At the PBEsol level, the (110) surface of half-Heusler HfRhAs (space group F-43m) (8.5 Å film) shows a γ_surf of 1.9 J m-2.
According to HISS, the (11-20) facet of V3PO7 (space group #160) (4.0 Å film) has a net magnetization of 0.5 μB/atom.
According to PBEsol, the point defect N_{i}^0 in PtLaMg (space group #157) (27-atom cell, from the pure elements) has a ΔEf of -1.1 eV.
At the r2SCAN+D4 level, the point defect Ga_{Cd} in CdCs2I4 (space group #11) (1 in 4) (remark: doubtful: it includes the strain energy of another functional's geometry) shows a substitution energy E_sub of 1.3 eV.
At the PBEsol+DMFT level, CuNbTe2 (space group #11) shows a maximum PM-phase persistent d-shell moment of 0.114 μB, an instantaneous d-shell moment (maximum over sites) of 1.732 μB and a quasiparticle mass enhancement of 1.092.
According to HISS, the point defect Se_{Te} (site 2 of 2) in Al2CaTe4 (space group #66) (1 in 16) has a calculated widest DOS gap near the Fermi level EF of 2.466 eV and a calculated HOMO-LUMO energy gap ΔEHL of 2.466 eV.
At the r2SCAN+SOC level, the point defect Ir_{Pt}^0 in Pt2Ir3La (space group #191) (36-atom cell) shows an average DOS within approximately ±0.4 eV of the Fermi level of 0.844 states/eV per atom.
According to r2SCAN, the (110) facet of AlZn2La3 (space group #123) (5.2 Å film) has an average nearest-neighbor distance ⟨dNN⟩ of 3.047 Å, a z_max − z_min of the slab's atomic positions of 3.161 Å and a smallest interatomic separation of 3.001 Å.
According to PET-OMat-S (machine-learned potential), the (11-20) facet of ordered Cs0.2Rb0.8I (space group #166) (10.4 Å film) has a γ_surf of 0.1 J m-2.
At the PBEsol level, the (0001) surface of RhCo3 (space group P63/mmc) (8.1 Å film) shows a work function φ of 5.1 eV.
According to PBEsol, Pb substituting for Rh in Ca2Rh (space group Fm-3m) (1 in 16) has a substitution energy E_sub of -1.2 eV.
At the r2SCAN level, the point defect Vac_{Fe}^0 (site 1 of 2) in Fe2Lu (space group #194) (36-atom cell, Fe-rich) (remark: doubtful: it includes the strain energy of another functional's geometry) shows a ΔEf of 1.8 eV.
At the HSE06 level, the point defect Nb_{Ti} in MoTiSi3C5 (space group #156) (1 in 4) shows an average DOS within approximately ±0.4 eV of the Fermi level of 0.231 states/eV per atom.
At the r2SCAN level, a neutral Br vacancy in Cd3AsCl2Br (space group Pm) (28-atom cell) shows an average outward breathing displacement of the defect's nearest neighbours of 0.325 Å and a largest displacement of a host atom of 0.465 Å.
According to mBEEF, the (101) facet of Ir3Hf2Mg (space group #123) (9.0 Å film) has an average DOS within approximately ±0.2 eV of the Fermi level of 0.487 states/eV per atom.
At the r2SCAN+rVV10 level, the (001) surface of YTaN2O (space group Pnma) (11.0 Å film) shows an electron affinity χ of 3.0 eV.
According to r2SCAN, the (010) facet of GaHf5 (space group #65) (19.6 Å film) has an average nearest-neighbor distance ⟨dNN⟩ of 3.024 Å, a z_max − z_min of the slab's atomic positions of 17.39 Å and a smallest interatomic separation of 2.977 Å.
According to MACE-MPA-0 (machine-learned potential), the point defect Vac_{C}^0 in W4TiCN4 (space group #38) (50-atom cell, from the pure elements) has a ΔEf of 0.9 eV.
At the HSEsol level, the (11-20) facet of ordered AlAs0.25Sb0.75 (space group #156) (4.3 Å film) shows a calculated Eg (direct) of 2.309 eV.
At the r2SCAN level, AlCu3Co (space group #107) shows an E_f of 0.0 eV per atom.
According to BEEF-vdW, the point defect Vac_{Zr}^0 (site 3 of 3) in TaZrC2 (space group #156) (36-atom cell, from the pure elements) (remark: doubtful: it includes the strain energy of another functional's geometry) has a ΔEf of 7.4 eV.
At the r2SCAN level, the (110) surface of Nb5V (space group C2/m) (9.2 Å film) shows a work function φ of 3.6 eV.
At the HSE06 level, N substituting for B (5-fold site) in Sr3Rh8B6 (space group Fmmm) (1 in 12) shows an average DOS within approximately ±0.4 eV of the Fermi level of 0.183 states/eV per atom.
According to HSE06, the (100) facet of Ni2LaSi2 (space group #129) (8.1 Å film) (remark: doubtful: it includes the strain energy of another functional's geometry) has a γ_surf of 1.4 J m-2.